First-principles data

W2Mo2Se7Te [Pm], -1.5% biaxial strain in the (100) plane; GFN1-xTB (tight binding) (remark: doubtful: it relaxed to a cell whose proportions differ from the given one's by over 8%); harmonic average of the effective mass of holes over crystal directions 1.003 m₀; strain energy 4.421 meV atom⁻¹; mean in-plane normal stress in the tension-positive convention -2.566 GPa
GeHf2N4 [R3m]; LDA; harmonic average of the effective mass of holes over crystal directions 0.817 m₀
MgZnO2 [Cm], at 12 GPa; PBE+D3(BJ); harmonic average of the effective mass of holes over crystal directions 0.953 m₀
CsAlSiO4 [P1]; GGA-PBEsol (remark: doubtful); harmonic average of the effective mass of holes over crystal directions 7.130 m₀
B2NP [R3m]; GFN1-xTB (tight binding); harmonic average of the effective mass of holes over crystal directions 0.321 m₀; modulus of rigidity (Hill average) 170.8 GPa; VRH-averaged elastic modulus E 404.6 GPa; elastic stiffness coefficient c11 412.4 GPa; elastic stiffness coefficient c12 83.87 GPa
AlIn2Ga3N6 [Cm], +1.5% uniaxial strain along [100], other dimensions held; GGA-PBE; harmonic average of the effective mass of holes over crystal directions 0.320 m₀; strain energy 2.280 meV atom⁻¹; uniaxial tensile stress (negative in compression) 3.929 GPa
ScAlN2 [R-3m]; GGA-PBEsol; harmonic average of the effective mass of holes over crystal directions 0.482 m₀
KMgSb [P4/nmm], -4.5% biaxial strain in the (110) plane, other dimensions held; LDA; harmonic average of the effective mass of holes over crystal directions 0.483 m₀; strain energy 30.51 meV atom⁻¹; mean in-plane normal stress in the tension-positive convention -4.081 GPa
Ba2SrTi3O9 [Cmmm]; GGA-PBE (remark: doubtful); harmonic average of the effective mass of holes over crystal directions 1.136 m₀
Mg3ZnO4 [Cm]; LDA; harmonic average of the effective mass of holes over crystal directions 2.071 m₀
HfSi4C5 [R3m]; GGA-PBE; harmonic average of the effective mass of holes over crystal directions 0.759 m₀
CsPbClBr2 [P4/mmm]; LDA; harmonic average of the effective mass of holes over crystal directions 0.113 m₀; modulus of rigidity (Hill average) 9.88 GPa; VRH-averaged elastic modulus E 26.40 GPa; elastic stiffness coefficient c11 64.17 GPa; elastic stiffness coefficient c12 6.94 GPa